Computed values

HfZr2Zn3 (space group P4/mmm, no. 123); optPBE-vdW; DOS within ~0.4 eV of EF 0.502 states/eV per atom
Zr2SeS (space group Ama2, no. 40); r2SCAN; DOS within ~0.4 eV of EF 0.564 states/eV per atom
InRuO3 (space group Pnma); r2SCAN; DOS within ~0.4 eV of EF 0.333 states/eV per atom; spin polarization near EF -77.78 %; largest local spin magnetic moment μ_spin 0.798 μB
Pd3Ga7 (space group Im-3m); MS2 (remark: doubtful); DOS within ~0.4 eV of EF 0.275 states/eV per atom
Magnéli phase Ti9O17, biaxially strained by -2% in the (010) plane; r2SCAN; DOS within ~0.4 eV of EF 0.478 states/eV per atom; energy relative to the unstrained structure 9.949 meV per atom; direction-averaged in-plane stress σip (positive for tension) -7.954 GPa
Cr6SnSi (space group P-3, no. 147); SCAN+rVV10; DOS within ~0.4 eV of EF 0.789 states/eV per atom
Nb6Co7 (space group R-3m, no. 166), lattice parameters set to Nb6Pd7 values; HSE06; DOS within ~0.4 eV of EF 0.556 states/eV per atom; spin polarization near EF 15.84 %; largest local spin magnetic moment μ_spin 2.428 μB
SrGaP2O8 (space group C2/m); AM05; DOS within ~0.4 eV of EF 0.634 states/eV per atom
CuMn2O4 (space group Fd-3m), spins parallel; MS2; DOS within ~0.4 eV of EF 0.361 states/eV per atom; spin polarization near EF -99.00 %; largest local spin magnetic moment μ_spin 2.250 μB
TaO (space group I-4m2), on the lattice of VO; r2SCAN (remark: doubtful); DOS within ~0.4 eV of EF 0.789 states/eV per atom
Mo4V5CrCo2 (space group C2/m, no. 12); PBEsol; DOS within ~0.4 eV of EF 1.321 states/eV per atom; GH 80.97 GPa; Young's modulus E in the Hill approximation 219.1 GPa; νH 0.353; vL (polycrystal) 6.451 km s⁻¹; transverse elastic wave velocity in the polycrystal 3.076 km s⁻¹
FeSi5 (space group I4/mcm); AM05; DOS within ~0.4 eV of EF 0.485 states/eV per atom
Ni2AuCuIn8 (space group P422, no. 89), shear strain of +0.75% between the [001] and [110] directions; HSE06; DOS within ~0.4 eV of EF 0.355 states/eV per atom; energy relative to the unstrained structure 0.026 meV per atom; shearing stress (τ) 0.076 GPa
V6Ru7 (space group R-3m, no. 166); MS-PBEl; DOS within ~0.4 eV of EF 1.067 states/eV per atom
MnAl2Ge (space group Cmcm, no. 63), (001)-layered antiferromagnetic order; PBEsol (remark: doubtful: the average over energy may be far from the value at the Fermi level itself, and can even change the other way); DOS within ~0.4 eV of EF 0.419 states/eV per atom
Pb3CGe2 (space group P-4m2, no. 115); LDA; DOS within ~0.4 eV of EF 0.270 states/eV per atom
SrIr2In9 (space group P6/mmm, no. 191), biaxially strained by +1.2% in the (11-20) plane; SG4; DOS within ~0.4 eV of EF 0.318 states/eV per atom
C24H12Cl4N4O2S8 (space group P-1, no. 2); PBEsol+D3(BJ); DOS within ~0.4 eV of EF 0.079 states/eV per atom
NbW3SSe7 (space group P3m1, no. 156); TASK; DOS within ~0.4 eV of EF 0.209 states/eV per atom
VPt3Se4Te4 (space group P3m1), spins alternating (0001) planes; r2SCAN+D3(BJ); DOS within ~0.4 eV of EF 0.400 states/eV per atom; largest local spin magnetic moment μ_spin 1.869 μB; energy difference E − EFM (reference initialized as FM) 0.93 meV per V atom
Ga5AlN3As3 (space group P3m1, no. 156), biaxially strained by +1.2% in the (0001) plane; PBEsol; DOS within ~0.4 eV of EF 0.122 states/eV per atom; energy relative to the unstrained structure 2.691 meV per atom; direction-averaged in-plane stress σip (positive for tension) 2.235 GPa
In4Al2N3Sb3 (space group P3m1, no. 156); r2SCAN; DOS within ~0.4 eV of EF 0.304 states/eV per atom
Mo2WVSe5Te3 (space group Pm, no. 6), pressurized to 4.5 GPa; optB88-vdW (remark: doubtful: the average over energy may be far from the value at the Fermi level itself, and can even change the other way); DOS within ~0.4 eV of EF 0.366 states/eV per atom
Ba3Ag3Cd2InGe6 (space group F222), +3.38% shear strain between [010] and [100]; PBEsol; DOS within ~0.4 eV of EF 0.270 states/eV per atom; energy relative to the unstrained structure 3.579 meV per atom; shearing stress (τ) 1.457 GPa